Simulation summary

At the r²SCAN level, wurtzite MgTe (+4.5% shear strain between [11-20] and [0001]) shows an energy relative to the unstrained cell of 2.483 meV/atom and a shear stress of 0.523 GPa.
According to r²SCAN, MgHg4Se4Te (space group I-4m2) (+2.4% biaxial strain in the (001) plane) has an energy relative to the unstrained cell of 3.924 meV/atom and a mean in-plane stress, positive in tension of 0.860 GPa.
At the r²SCAN level, tetragonal AlGaCu2Se4 (space group I-4, tetragonal) (+3.6% shear strain between [110] and [001]) shows an energy relative to the unstrained cell of 3.838 meV/atom and a shear stress of 1.571 GPa.
According to GGA-PBEsol, monoclinic Ag3SiF7 (space group Cm, monoclinic) (+3% biaxial strain in the (100) plane) has an energy relative to the unstrained cell of 5.615 meV/atom and a mean in-plane stress, positive in tension of 1.915 GPa.